Simulation summary

LDA predicts that Sb2Se2Te in R-3m has a calculated energy band gap of 0.32 eV.
GLLB-SC predicts that gamma-Si3N4 in Fd-3m has a calculated energy band gap of 5.78 eV. Measurements on it find a band gap of 5.05 eV (γ, spinel, direct).
LDA gives a two-dimensional structure of TiSnSSe3 (uniaxial ε = +2% along the shortest lattice translation) a calculated energy band gap of 0.00 eV.
HSE06@PBE gives BaSrSnZrO6 in Pmmm a calculated energy band gap of 5.42 eV.